PBE gives the monoclinic ordered Ge$_{0.5}$Si$_{0.5}$O$_{2}$(001) surface (P2$_{1}$, No. 4) (21.4-Å-thick slab) an average nearest-neighbor distance of 1.673 angstrom, a film thickness measured between the outermost atomic centers of 21.13 angstrom and a shortest interatomic contact of 1.634 angstrom.

PBEsol gives the cubic tantalum metal(110) surface (Im-3m, No. 229) (13.9-Å-thick slab) an average nearest-neighbor distance of 2.789 angstrom, a film thickness measured between the outermost atomic centers of 11.40 angstrom and a shortest interatomic contact of 2.763 angstrom.

PBE gives the rhombohedral C2 Si1 W1(11-20) surface (R3m, No. 160) (4.7-Å-thick slab) an average nearest-neighbor distance of 1.877 angstrom, a film thickness measured between the outermost atomic centers of 3.289 angstrom and a shortest interatomic contact of 1.807 angstrom.

PBEsol predicts that the tetragonal Al3 Rh1(110) surface (P4/mmm, No. 123) (4.0-Å-thick slab) has an average nearest-neighbor distance of 2.578 angstrom, a film thickness measured between the outermost atomic centers of 2.040 angstrom and a shortest interatomic contact of 2.517 angstrom.

r²SCAN gives the monoclinic Bi2 In2 Ni3(001) surface (C2/m, No. 12) (5.1-Å-thick slab) an average nearest-neighbor distance of 2.547 angstrom, a film thickness measured between the outermost atomic centers of 3.180 angstrom and a shortest interatomic contact of 2.463 angstrom.

PBE gives the Cu3Au-type HfRh$_{3}$(111) surface (6.8-Å-thick slab) an average nearest-neighbor distance of 2.728 angstrom, a film thickness measured between the outermost atomic centers of 4.436 angstrom and a shortest interatomic contact of 2.713 angstrom.

PBE predicts that the orthorhombic N2 V1 W1(100) surface (Imm2, No. 44) (4.2-Å-thick slab) has an average nearest-neighbor distance of 2.022 angstrom, a film thickness measured between the outermost atomic centers of 2.665 angstrom and a shortest interatomic contact of 1.985 angstrom.

PBE gives the (100) surface of PtCu2 (C2/m) (4.0 Å film) an average nearest-neighbor distance of 2.535 angstrom, a film thickness measured between the outermost atomic centers of 2.595 angstrom and a shortest interatomic contact of 2.495 angstrom.